Calculated properties

Compound & Symmetry & System & Method & Remark & Surface energy [J/m2] \\
\hline
LaVO$_{4}$ (001) & I4$_{1}$/a, tetragonal & 5.9 Å thick film & r²SCAN & - & 0.70 \\
Mg$_{3}$YSc$_{3}$ (0001) & P6$_{3}$/m, hexagonal & 10.5 Å thick film & HSE & doubtful: it includes the strain energy of another functional's geometry & 1.06 \\